Simulation summary

Compound & Space group & Theory & Remark & Result \\
\hline
PtMoSeTe$_3$ & P3m1 & DFT-PBEsol & - & near-Fermi-level density of states (DOS, window half-width ≈ 0.2 eV) 0.410 states/eV per atom \\
tetragonal PbTiO3 & P4mm & WC & - & lowest ω$_{opt}$(Γ) (< 0 if imaginary) 75.45 cm⁻¹ \\
ordered Ta$_{0.5}$Nb$_{0.5}$P & Pmma & DFT-PBEsol & without LO-TO splitting & maximum zone-center phonon frequency (no LO-TO splitting) 398 cm⁻¹ \\
Ba$_2$SnPbO$_6$ & P4/mmm & MACE-MPA-0 (machine-learned potential) & - & volume per atom 15.6 Å3/atom \\